First-principles data

reaction AlCpI* → AlI* + (Cp)* on Al/Rh-terminated RhAl(110)
functional: harmonic transition-state theory on rev-vdW-DF2
remark: this method missed its lab check on barriers
log10 of the forward rate coefficient in s⁻¹ at 200 °C: 10.3
log10 of the forward rate coefficient in s⁻¹ at 300 °C: 10.9
log10 of the forward rate coefficient in s⁻¹ at 400 °C: 11.3
log10 of the site-normalized backward rate constant in s⁻¹ at unit coverages, 300 °C: 10.5

the reaction CH2CHCHCH2O* → CH2CHCHCH2* + O* on Ru(0001)
functional: harmonic transition-state theory on RPBE//rev-vdW-DF2
log10 of the forward rate coefficient in s⁻¹ at 200 °C: 6.6
log10 of the forward rate coefficient in s⁻¹ at 300 °C: 7.8
log10 of the forward rate coefficient in s⁻¹ at 400 °C: 8.7
log10 of the site-normalized backward rate constant in s⁻¹ at unit coverages, 300 °C: -0.7

reaction Al(CH3CH(CH2)CH3)2(dmap)* → Al(CH3CH(CH2)CH3)(dmap)* + CH3CH(CH2)CH3* on Al-terminated θ-CuAl2(001), dmap: 1-dimethylamino-2-propoxide
functional: harmonic transition-state theory on r2SCAN+rVV10//rev-vdW-DF2
remark: the same calculation in rev-vdW-DF2 missed its lab check on barriers
log10 of the forward rate coefficient in s⁻¹ at 200 °C: 4.1
log10 of the forward rate coefficient in s⁻¹ at 300 °C: 5.6
log10 of the forward rate coefficient in s⁻¹ at 400 °C: 6.7
log10 of the site-normalized backward rate constant in s⁻¹ at unit coverages, 300 °C: 1.9
log10 of the reaction probability per gas-surface collision at 300 °C: 0.0

surface decomposition of SiClCH₃* to SiCH₃* + Cl* on the Si termination of tetragonal-phase MoSi₂(112)
functional: harmonic transition-state theory on rev-vdW-DF2
remark: this method missed its lab check on barriers
log10 of the forward rate coefficient in s⁻¹ at 200 °C: 9.3
log10 of the forward rate coefficient in s⁻¹ at 300 °C: 9.8
log10 of the forward rate coefficient in s⁻¹ at 400 °C: 10.2

CH₃NH₂* → CH₃* + NH₂* over the Si-terminated (011) facet of PtSi (b < a < c)
functional: harmonic transition-state theory on optB88-vdW//rev-vdW-DF2
remark: the same calculation in rev-vdW-DF2 missed its lab check on barriers
log10 of the forward rate coefficient in s⁻¹ at 200 °C: -2.9
log10 of the forward rate coefficient in s⁻¹ at 300 °C: 0.0
log10 of the forward rate coefficient in s⁻¹ at 400 °C: 2.0
log10 of the site-normalized backward rate constant in s⁻¹ at unit coverages, 300 °C: -13.4
log10 of the reaction probability per gas-surface collision at 300 °C: -4.4

cyclo[CH₂CH₂CH₂CH₂CH]* + * → cyclo[CH₂CH₂CH₂CHCH]* + H* on CoSi₂(110) (Co/Si-terminated)
functional: harmonic transition-state theory on optB88-vdW//rev-vdW-DF2
remark: the same calculation in rev-vdW-DF2 missed its lab check on barriers
log10 of the forward rate coefficient in s⁻¹ at 200 °C: 5.7
log10 of the forward rate coefficient in s⁻¹ at 300 °C: 7.0
log10 of the forward rate coefficient in s⁻¹ at 400 °C: 8.0
log10 of the site-normalized backward rate constant in s⁻¹ at unit coverages, 300 °C: 5.5

MoF₄* decomposition to MoF₃* + F* over Mo/N-terminated β-Mo₂N(001)
functional: harmonic transition-state theory on RPBE//rev-vdW-DF2
log10 of the forward rate coefficient in s⁻¹ at 200 °C: 5.5
log10 of the forward rate coefficient in s⁻¹ at 300 °C: 6.8
log10 of the forward rate coefficient in s⁻¹ at 400 °C: 7.8
log10 of the site-normalized backward rate constant in s⁻¹ at unit coverages, 300 °C: 7.2

SiH₂I(a) → SiH₂(a) + I(a) on the Cu(111) facet
functional: harmonic transition-state theory on optB88-vdW//rev-vdW-DF2
remark: the same calculation in rev-vdW-DF2 missed its lab check on barriers
log10 of the forward rate coefficient in s⁻¹ at 200 °C: 12.7
log10 of the forward rate coefficient in s⁻¹ at 300 °C: 12.7
log10 of the forward rate coefficient in s⁻¹ at 400 °C: 12.6
log10 of the site-normalized backward rate constant in s⁻¹ at unit coverages, 300 °C: 11.9

the reaction CH3NH2* → CH3* + NH2* on N/Ti-terminated TiN(100)
functional: harmonic transition-state theory on RPBE//rev-vdW-DF2
log10 of the forward rate coefficient in s⁻¹ at 200 °C: -7.0
log10 of the forward rate coefficient in s⁻¹ at 300 °C: -3.4
log10 of the forward rate coefficient in s⁻¹ at 400 °C: -0.8
log10 of the site-normalized backward rate constant in s⁻¹ at unit coverages, 300 °C: -5.4
log10 of the reaction probability per gas-surface collision at 300 °C: -17.5

CH₂NH(a) → CHNH(a) + H(a) on the Pt(111) facet
functional: harmonic transition-state theory on rev-vdW-DF2
remark: this method missed its lab check on barriers
log10 of the forward rate coefficient in s⁻¹ at 200 °C: 7.6
log10 of the forward rate coefficient in s⁻¹ at 300 °C: 8.6
log10 of the forward rate coefficient in s⁻¹ at 400 °C: 9.4
log10 of the site-normalized backward rate constant in s⁻¹ at unit coverages, 300 °C: 4.9
log10 of the reaction probability per gas-surface collision at 300 °C: 0.0

CH₂CCHC(CH₂)O(a) → CH₂C(O)CHCCH(a) + H(a) on the Mo(110) facet
functional: harmonic transition-state theory on RPBE//rev-vdW-DF2
log10 of the forward rate coefficient in s⁻¹ at 200 °C: 9.3
log10 of the forward rate coefficient in s⁻¹ at 300 °C: 10.0
log10 of the forward rate coefficient in s⁻¹ at 400 °C: 10.5
log10 of the site-normalized backward rate constant in s⁻¹ at unit coverages, 300 °C: 2.8

*Al(N(CH₃)₂)3 + *NiCl₂ → *Al(N(CH₃)₂)3Cl + *NiCl step over the Al–Ni-terminated NiAl (110) facet
functional: harmonic transition-state theory on optB88-vdW//rev-vdW-DF2
remark: the same calculation in rev-vdW-DF2 missed its lab check on barriers; only an estimate, as no saddle converged
common logarithm of the rate constant of the forward reaction in s⁻¹ per site, at 200 °C and unit coverages: 2.3
common logarithm of the rate constant of the forward reaction in s⁻¹ per site, at 300 °C and unit coverages: 3.9
common logarithm of the rate constant of the forward reaction in s⁻¹ per site, at 400 °C and unit coverages: 5.0
log10 of the site-normalized backward rate constant in s⁻¹ at unit coverages, 300 °C: 7.7

the reaction SiH2OC(CH3)(CHC(CH3)(O))* → SiHOC(CH3)(CHC(CH3)(O))* + H* on Si-terminated IrSi(011) (axes b < a < c)
functional: harmonic transition-state theory on r2SCAN+rVV10//rev-vdW-DF2
remark: the same calculation in rev-vdW-DF2 missed its lab check on barriers
log10 of the forward rate coefficient in s⁻¹ at 200 °C: 11.1
log10 of the forward rate coefficient in s⁻¹ at 300 °C: 11.5
log10 of the forward rate coefficient in s⁻¹ at 400 °C: 11.7
log10 of the site-normalized backward rate constant in s⁻¹ at unit coverages, 300 °C: 8.4

surface decomposition of COOH* to CO₂* + H* on the Al termination of Al₃Ti(110)
functional: harmonic transition-state theory on rev-vdW-DF2
remark: this method missed its lab check on barriers; further bonds break past the saddle
log10 of the forward rate coefficient in s⁻¹ at 200 °C: 8.4
log10 of the forward rate coefficient in s⁻¹ at 300 °C: 9.1
log10 of the forward rate coefficient in s⁻¹ at 400 °C: 9.7
log10 of the site-normalized backward rate constant in s⁻¹ at unit coverages, 300 °C: 4.6

the reaction CH3CHCH2* → CH2CHCH2* + H* on Ir(211)
functional: harmonic transition-state theory on optB88-vdW//rev-vdW-DF2
remark: the same calculation in rev-vdW-DF2 missed its lab check on barriers
log10 of the forward rate coefficient in s⁻¹ at 200 °C: 10.8
log10 of the forward rate coefficient in s⁻¹ at 300 °C: 11.1
log10 of the forward rate coefficient in s⁻¹ at 400 °C: 11.4
log10 of the site-normalized backward rate constant in s⁻¹ at unit coverages, 300 °C: 4.2
log10 of the reaction probability per gas-surface collision at 300 °C: 0.0

the reaction COOH* → CO* + OH* on Al-terminated Al3Ta(110)
functional: harmonic transition-state theory on RPBE//rev-vdW-DF2
log10 of the forward rate coefficient in s⁻¹ at 200 °C: 3.6
log10 of the forward rate coefficient in s⁻¹ at 300 °C: 5.2
log10 of the forward rate coefficient in s⁻¹ at 400 °C: 6.3
log10 of the site-normalized backward rate constant in s⁻¹ at unit coverages, 300 °C: -2.0

the reaction C2H2* → 2 CH* on Rh(111) precovered with 15.9 Zn per nm², 1.01 nm² cell
functional: harmonic transition-state theory on rev-vdW-DF2
remark: this method missed its lab check on clean surfaces' barriers; the saddle has no imaginary mode on a rigid slab
log10 of the forward rate coefficient in s⁻¹ at 200 °C: -11.1
log10 of the forward rate coefficient in s⁻¹ at 300 °C: -6.9
log10 of the forward rate coefficient in s⁻¹ at 400 °C: -4.0
log10 of the site-normalized backward rate constant in s⁻¹ at unit coverages, 300 °C: 10.4
log10 of the reaction probability per gas-surface collision at 300 °C: -18.3

elementary step Al(CH₃)₂Cl₂* + Ti(CH₃)Cl₂* → Ti(CH₃)₂Cl₂* + Al(CH₃)Cl₂* on the Al-terminated (110) surface of γ-TiAl
functional: harmonic transition-state theory on rev-vdW-DF2
remark: this method missed its lab check on barriers; only an estimate, as no saddle converged
common logarithm of the rate constant of the forward reaction in s⁻¹ per site, at 200 °C and unit coverages: 3.2
common logarithm of the rate constant of the forward reaction in s⁻¹ per site, at 300 °C and unit coverages: 4.7
common logarithm of the rate constant of the forward reaction in s⁻¹ per site, at 400 °C and unit coverages: 5.7
log10 of the site-normalized backward rate constant in s⁻¹ at unit coverages, 300 °C: 0.9

cyclo[CCHCHCHCH]* → CHCHCHCCH* on Al-terminated RuAl(100)
functional: harmonic transition-state theory on rev-vdW-DF2
remark: this method missed its lab check on barriers
log10 of the forward rate coefficient in s⁻¹ at 200 °C: -6.2
log10 of the forward rate coefficient in s⁻¹ at 300 °C: -2.8
log10 of the forward rate coefficient in s⁻¹ at 400 °C: -0.4
log10(k_rev/s⁻¹) at 300 °C: 3.9

the reaction SiCl3N(CH3)2* → SiCl2N(CH3)2* + Cl* on Si-terminated NbSi2(10-12)
functional: harmonic transition-state theory on r2SCAN+rVV10//rev-vdW-DF2
remark: the same calculation in rev-vdW-DF2 missed its lab check on barriers
log10 of the forward rate coefficient in s⁻¹ at 200 °C: 5.4
log10 of the forward rate coefficient in s⁻¹ at 300 °C: 6.5
log10 of the forward rate coefficient in s⁻¹ at 400 °C: 7.3
log10 of the site-normalized backward rate constant in s⁻¹ at unit coverages, 300 °C: -6.3
log10 of the reaction probability per gas-surface collision at 300 °C: -5.3

the reaction PF2* → PF* + F* on Al/Co-terminated CoAl(110)
functional: harmonic transition-state theory on rev-vdW-DF2
remark: this method missed its lab check on barriers
log10 of the forward rate coefficient in s⁻¹ at 200 °C: 10.4
log10 of the forward rate coefficient in s⁻¹ at 300 °C: 10.8
log10 of the forward rate coefficient in s⁻¹ at 400 °C: 11.1
log10 of the site-normalized backward rate constant in s⁻¹ at unit coverages, 300 °C: 10.3

reaction C2H6* → 2 CH3* on Si-terminated C49-TiSi2(021) (axes a < c < b)
functional: harmonic transition-state theory on optB88-vdW//rev-vdW-DF2
remark: the same calculation in rev-vdW-DF2 missed its lab check on barriers
log10 of the forward rate coefficient in s⁻¹ at 200 °C: -11.0
log10 of the forward rate coefficient in s⁻¹ at 300 °C: -7.0
log10 of the forward rate coefficient in s⁻¹ at 400 °C: -4.1
log10 of the site-normalized backward rate constant in s⁻¹ at unit coverages, 300 °C: -13.5
log10 of the reaction probability per gas-surface collision at 300 °C: -18.6

CH₂NH* dissociation into CH₂* and NH* on Ni(111)
functional: harmonic transition-state theory on r2SCAN+rVV10//rev-vdW-DF2
remark: the same calculation in rev-vdW-DF2 missed its lab check on barriers
log10 of the forward rate coefficient in s⁻¹ at 200 °C: 5.0
log10 of the forward rate coefficient in s⁻¹ at 300 °C: 6.4
log10 of the forward rate coefficient in s⁻¹ at 400 °C: 7.5
log10 of the site-normalized backward rate constant in s⁻¹ at unit coverages, 300 °C: 2.3
log10 of the reaction probability per gas-surface collision at 300 °C: 0.0

conversion of adsorbed AlH(CH₃)₂Cl and adsorbed Ir(CO)₃ into adsorbed Ir(CH₃)(CO)₃ and adsorbed AlH(CH₃)Cl on Al/Ir-terminated IrAl(110)
functional: harmonic transition-state theory on rev-vdW-DF2
remark: this method missed its lab check on barriers; a bond is so stretched that an adsorbate may be little more than its pieces
common logarithm of the rate constant of the forward reaction in s⁻¹ per site, at 200 °C and unit coverages: -2.8
common logarithm of the rate constant of the forward reaction in s⁻¹ per site, at 300 °C and unit coverages: 0.0
common logarithm of the rate constant of the forward reaction in s⁻¹ per site, at 400 °C and unit coverages: 2.1
log10 of the site-normalized backward rate constant in s⁻¹ at unit coverages, 300 °C: -1.8

dissociation of Ta((CH₃)₃CN)(NH₂)* into Ta(NH₂)* and (CH₃)₃CN* on N-terminated ε-TaN(101̄1)
functional: harmonic transition-state theory on r2SCAN+rVV10//rev-vdW-DF2
remark: the same calculation in rev-vdW-DF2 missed its lab check on barriers
log10 of the forward rate coefficient in s⁻¹ at 200 °C: 0.9
log10 of the forward rate coefficient in s⁻¹ at 300 °C: 3.1
log10 of the forward rate coefficient in s⁻¹ at 400 °C: 4.6
log10 of the site-normalized backward rate constant in s⁻¹ at unit coverages, 300 °C: 5.5

reaction Ni(cyclo[CCHCHCHCH])(NO)* → Ni(NO)* + cyclo[CCHCHCHCH]* on Ni/Si-terminated NiSi(111)
functional: harmonic transition-state theory on r2SCAN+rVV10//rev-vdW-DF2
remark: the same calculation in rev-vdW-DF2 missed its lab check on barriers
log10 of the forward rate coefficient in s⁻¹ at 200 °C: -2.5
log10 of the forward rate coefficient in s⁻¹ at 300 °C: 0.5
log10 of the forward rate coefficient in s⁻¹ at 400 °C: 2.6
log10 of the site-normalized backward rate constant in s⁻¹ at unit coverages, 300 °C: -0.4

the reaction Co(tmeda)Cl2* → CoCl2* + tmeda* on Co/Si-terminated CoSi(100), tmeda: tetramethylethylenediamine
functional: harmonic transition-state theory on RPBE//rev-vdW-DF2
remark: no saddle, and the path may rise further
log10 of the forward rate coefficient in s⁻¹ at 200 °C: 13.0
log10 of the forward rate coefficient in s⁻¹ at 300 °C: 13.1
log10 of the forward rate coefficient in s⁻¹ at 400 °C: 13.1
log10 of the site-normalized backward rate constant in s⁻¹ at unit coverages, 300 °C: 11.2
log10 of the reaction probability per gas-surface collision at 300 °C: 0.0

AlH₃F(a) → AlH₃(a) + F(a) on the W(110) facet
functional: harmonic transition-state theory on RPBE//rev-vdW-DF2
log10 of the forward rate coefficient in s⁻¹ at 200 °C: 0.4
log10 of the forward rate coefficient in s⁻¹ at 300 °C: 2.6
log10 of the forward rate coefficient in s⁻¹ at 400 °C: 4.1
log10 of the site-normalized backward rate constant in s⁻¹ at unit coverages, 300 °C: 11.5

surface decomposition of SiClF₂* to SiClF* + F* on the Si termination of Mo₃Si(110)
functional: harmonic transition-state theory on optB88-vdW//rev-vdW-DF2
remark: the same calculation in rev-vdW-DF2 missed its lab check on barriers
log10 of the forward rate coefficient in s⁻¹ at 200 °C: 5.9
log10 of the forward rate coefficient in s⁻¹ at 300 °C: 7.1
log10 of the forward rate coefficient in s⁻¹ at 400 °C: 8.0
log10 of the site-normalized backward rate constant in s⁻¹ at unit coverages, 300 °C: 10.8

the reaction C2H4* → CH2CH* + H* on Si-terminated NiSi2(111)
functional: harmonic transition-state theory on optB88-vdW//rev-vdW-DF2
remark: the same calculation in rev-vdW-DF2 missed its lab check on barriers
log10 of the forward rate coefficient in s⁻¹ at 200 °C: -1.1
log10 of the forward rate coefficient in s⁻¹ at 300 °C: 1.3
log10 of the forward rate coefficient in s⁻¹ at 400 °C: 3.0
log10 of the site-normalized backward rate constant in s⁻¹ at unit coverages, 300 °C: 2.8
log10 of the reaction probability per gas-surface collision at 300 °C: -6.0

CH₃CHCO(a) → CH₂CHCO(a) + H(a) on the Co(0001) facet
functional: harmonic transition-state theory on rev-vdW-DF2
remark: this method missed its lab check on barriers
log10 of the forward rate coefficient in s⁻¹ at 200 °C: 8.0
log10 of the forward rate coefficient in s⁻¹ at 300 °C: 8.8
log10 of the forward rate coefficient in s⁻¹ at 400 °C: 9.4
log10 of the site-normalized backward rate constant in s⁻¹ at unit coverages, 300 °C: 5.7
log10 of the reaction probability per gas-surface collision at 300 °C: 0.0

surface reaction CH₃CH(CH₃)NC(CH₃)NC(CH₃)CH₃* → CH₃CH(CH₃)NC(CH₃)NC(CH₂)CH₃* + H* on the Ni-terminated δ-Ni₂Si(100) surface (axes b < a < c)
functional: harmonic transition-state theory on rev-vdW-DF2
remark: this method missed its lab check on barriers
log10 of the forward rate coefficient in s⁻¹ at 200 °C: 7.1
log10 of the forward rate coefficient in s⁻¹ at 300 °C: 8.1
log10 of the forward rate coefficient in s⁻¹ at 400 °C: 8.7
log10 of the site-normalized backward rate constant in s⁻¹ at unit coverages, 300 °C: 6.9
log10 of the reaction probability per gas-surface collision at 300 °C: 0.0